DFT results

Crystal  Case  Method  Remark  IR intensity per cell from the dynamic dipole normal to the surface [km/mol]
α-cristobalite SiO2(101) slab bearing 4.9 single silanols (≡Si-OH) per square nanometer of surface  band of the Si-O stretch of O bonded to Si and W (mixed with the W-O stretch of O bonded to Si and W; one mode per cell) at the reacting site after the step O-SiMe3* + WF6 → O-WF5* + SiMe3F (earlier: SiMe3(NMe2) binds at O-H and loses NMe2 as HNMe2), cell area 1.6 nm²  PBEsol  not checked against measurements; the product may have lower forms  570